{"formula": "α-bismuth selenide", "xc": "r2SCAN+D3", "magnetic moment [μB/atom]": 0.0}
{"formula": "tetragonal YZrN2", "sg": "#123", "xc": "DFT-r2SCAN", "density [g/cm³]": 6.55, "energy above competing phases [meV/atom]": 60, "cohesive energy [eV/atom]": 6.76, "states at Fermi level [per eV per atom]": 0.21}
{"formula": "wurtzite aluminum nitride", "xc": "r2SCANh", "formation energy [eV/atom]": -1.7, "measured": "formation enthalpy = -76.1 kcal/mol (298 K, dissociation pressure)"}
{"formula": "tetragonal Rb2SnTe5", "sg": "#140", "xc": "DFT-PBE", "volume [Å³/atom]": 39}
{"formula": "orthorhombic DySI", "sg": "#59", "xc": "r2SCAN+D4", "lowest optical vibration at Γ [cm⁻¹]": 38, "highest vibration at Γ, with the longitudinal shift [cm⁻¹]": 334, "least principal static permittivity": 5.20}
{"formula": "WMoTe4", "sg": "P-6m2", "xc": "optB86b-vdW", "density [g/cm³]": 8.62, "energy above competing phases [meV/atom]": 13}
{"formula": "PdCu3Be2", "sg": "P4/mmm", "xc": "phonons alone in r2SCAN, at 300 K", "mean free path of electrons at 300 K in r2SCAN [nm]": 14.4}
{"formula": "monoclinic PdPtP4", "sg": "#14", "xc": "DFT-r2SCAN", "electronic permittivity": 21.75}
{"formula": "tetragonal Sr3WO4F4", "sg": "#121", "xc": "DFT-r2SCAN", "volume [Å³/atom]": 16}
{"formula": "CaLaO(BO3)", "sg": "Pmm2", "xc": "DFT-r2SCAN", "formation energy [eV/atom]": -3.0}
{"formula": "rhombohedral InAlSb2", "sg": "#160", "xc": "r2SCAN+rVV10", "magnetic moment [μB/atom]": 0.0}
{"formula": "hexagonal NaSrP", "sg": "#189", "xc": "DFT-r2SCAN", "density-of-states mass of the electrons [mₑ]": 0.416, "electron mass in the lightest direction [mₑ]": 0.163, "electron mass in the heaviest direction [mₑ]": 0.801, "electrons' distance to the next band at their edge [eV]": 0.20, "density-of-states mass of the holes [mₑ]": 0.765, "hole mass in the lightest direction [mₑ]": 0.23}
{"formula": "hexagonal In2TeSe", "sg": "#186", "xc": "DFT-HSE06", "calculated least direct gap [eV]": 1.21, "density [g/cm³]": 5.13, "energy above competing phases [meV/atom]": 19}
{"formula": "monoclinic RbB2F7", "sg": "#15", "xc": "r2SCAN+rVV10", "magnetic moment [μB/atom]": 0.0}
{"formula": "tetragonal Pt4BeZn2", "sg": "#123", "xc": "DFT-PBEsol", "resistivity at 300 K of a square wire 8 nm wide [μΩ cm]": 17.9}
{"formula": "tetragonal SrCd2In2", "sg": "#139", "case": "wavelength: 300, thickness: 10", "xc": "DFT-PBEsol", "least plasma energy over polarisations [eV]": 5.24, "reflectance at 300 nm [%]": 67, "plasmonic quality −ε1/ε2 at 300 nm": 1.23, "lightness L*": 82, "redness a*": 2, "yellowness b*": -5}
{"formula": "cubic K16Si7O12", "sg": "#218", "xc": "r2SCAN with independent particles and HSE06's gap, at long wavelengths", "long-wave birefringence by independent particles": 0.000, "long-wave refractive index by independent particles": 1.93}
{"formula": "orthorhombic Cd3SnSe5", "sg": "#21", "xc": "r2SCAN+rVV10", "electron effective mass [m_e]": 0.17}
{"formula": "rhombohedral Mg2Pd5HgTl2", "sg": "#166", "xc": "a learned potential, at 300 K with vibrations, on a structure that the potential relaxed and DFT didn't", "volume at 300 K with vibrations by a learned potential [Å³ per atom]": 16.96}
{"formula": "trigonal In9Ta4F24", "sg": "#147", "case": "non-spin-polarized", "xc": "r2SCAN+rVV10", "volume [Å³/atom]": 19}
{"formula": "Ca4Cd2In2Te", "sg": "I4/mmm", "case": "wavelength: 800, thickness: 10", "xc": "PBE, from the optical spectrum", "plasma energy of the free electrons [eV]": 4.33}
{"formula": "tetragonal K4AgCl5", "sg": "#79", "xc": "r2SCAN+rVV10", "lowest optical vibration at Γ [cm⁻¹]": 47, "highest vibration at Γ, with the longitudinal shift [cm⁻¹]": 229, "mean frequency of the polar vibrations [cm⁻¹]": 105}
{"formula": "hexagonal LaRh3Al2", "sg": "#191", "xc": "DFT-r2SCAN", "density [g/cm³]": 7.97, "energy above competing phases [meV/atom]": 94, "cohesive energy [eV/atom]": 5.53, "states at Fermi level [per eV per atom]": 0.52}
{"formula": "orthorhombic Ge2N3H", "sg": "#36", "xc": "r2SCAN, of the electrons alone", "refractive index": 2.054, "birefringence": 0.028}